DFT results

Hf-Zr-Zn-Bi compound Hf$_{3}$Zr$_{3}$ZnBi$_{2}$ in P31m, Bi$_{\mathrm{Zr}}^{0}$, supercell of 27 atoms by DFT (PBEsol) => DOS within ~0.4 eV of E$_{F}$ 0.667 states/eV per atom
La2SbSe in P4/mmm by r2SCAN meta-GGA => DOS within ~0.4 eV of E$_{F}$ 0.424 states/eV per atom
Pt-Ag compound PtAg$_{3}$ in Pm$\bar{3}$m, Cu$_{\mathrm{Pt}}$, 1 out of 8 by rSCAN => DOS within ~0.4 eV of E$_{F}$ 0.263 states/eV per atom
Ru-Pt-Pd compound RuPt$_{14}$Pd in P4/mmm, V$_{\mathrm{Pt}}^{0}$ (site 2 of 5), supercell of 32 atoms by DFT (PBEsol) => DOS within ~0.4 eV of E$_{F}$ 1.484 states/eV per atom
hafnium titanium carbide Hf$_{5}$Ti$_{2}$C$_{7}$ in P$\bar{1}$, B$_{\mathrm{C}}$ (site 2 of 4), 1 out of 14 by HISS => DOS within ~0.4 eV of E$_{F}$ 0.120 states/eV per atom
strontium ruthenium platinum germanide Sr$_{2}$RuPt$_{3}$Ge$_{4}$ in P$\bar{4}$m2, Ag$_{\mathrm{Pt}}$ (4-fold site), 1 out of 9 by HSE06 hybrid DFT => DOS within ~0.4 eV of E$_{F}$ 0.341 states/eV per atom
Ti2Ru3RhAl2 in Pmm2, W substituting for Ru (next to 2 Al, 2 Rh, 4 Ru and 6 Ti), 1 in 12 by HSE06 hybrid DFT (remark: doubtful: the cell isn't fully relaxed) => DOS within ~0.4 eV of E$_{F}$ 0.349 states/eV per atom
titanium niobium germanide Ti$_{3}$NbGe$_{8}$ in C222, Hf$_{\mathrm{Ti}}$ (site 2 of 2), 1 out of 6 by DFT (PBEsol) => DOS within ~0.4 eV of E$_{F}$ 0.319 states/eV per atom